Computed values

r2SCAN+rVV10 gives the ligand transfer F* + SiCl3(CH3) → Cl* + SiFCl2(CH3), which hands Cl to a top Si atom (originally bonded to 3 O and 1 F) on amorphous-phase SiO2, θ(F) = 4.1 nm⁻² (A = 1.45 nm² per surface cell) (remark: one patch of a glass that a learned potential made; the surface is metastable, as it has a lower form) a q_Bader(F, reacting atom) at the TS of -0.89 e and a q_Bader(Cl, reacting atom) at the TS of -0.74 e.